{"compound": "individual Cu ad-atom on Cu(100) whose topmost layer has one in four atoms replaced by Al", "method": "r2SCAN+rVV10", "remark": "this method missed its lab check on metal adatoms; the added element's arrangement is assumed", "adsorption energy from the free atom (negative if bound) [eV]": -3.445}